{"compound": "ordered In0.25Al0.75N", "space_group": "#160", "method": "DFT (r2SCAN)", "static dielectric constant": 9.1}
{"compound": "GeMo2Si7W2", "space_group": "#107", "system": "at 1.5 GPa", "method": "DFT (r2SCAN)", "density of states within about 0.4 eV of the Fermi level [states/eV per atom]": 0.105}